DFT results

| compound | space group | case | functional | remark | result |
|---|---|---|---|---|---|
| FeCrB₈ | P2/m, No. 10 | (001) in-plane biaxial strain of +2.4%, no out-of-plane cell relaxation | MACE-MPA-0 (machine-learned potential) | - | strain-induced change in total energy 14.72 meV per atom; mean biaxial stress (tension positive) 12.74 GPa |
| NiFeO₂ | C2/m, No. 12 | - | RPBE | - | formation energy per atom -0.83 eV per atom |
| GeSi2 | P3m1 | -3% uniaxial strain along [0001] | GFN1-xTB (tight binding) | without LO-TO splitting | top zone-centre optical mode 442 1/cm |
| K₃Cl₂Br | P3̄m1, No. 164 | +2% (0001) biaxial strain | DFT-PBE | - | a-axis lattice constant 5.556 Å; lattice parameter c 6.696 Å; density 2.487 g/cm3; average nearest-neighbor distance 3.285 Å; smallest first-neighbour distance of bromine 3.348 Å; maximum first-shell bond length around bromine 3.419 Å |
| ordered In₀.₇₅Al₀.₂₅As | Cm, No. 8 | [001]–[010] shear strain: +2.25% | CHGNet 0.3.0 (machine-learned potential) | - | strain-induced change in total energy 0.108 meV per atom; tangential stress 0.045 GPa |
| In3SbS2Se4 | Cm | - | PET-MAD-S 1.6+D3(BJ) (machine-learned potential) | - | lowest optical phonon frequency at Γ (imaginary shown as negative) 16.47 1/cm |
| ZnPbSe₂ | Cm, No. 8 | - | DFT (LDA) | - | direction-averaged hole mass mh (harmonic mean) 0.251 m_e |
| Nb4BPTe2 | P-3m1 | +1.5% biaxial strain in the (0001) plane | DFT-PBE | - | calculated band gap 0.00 eV |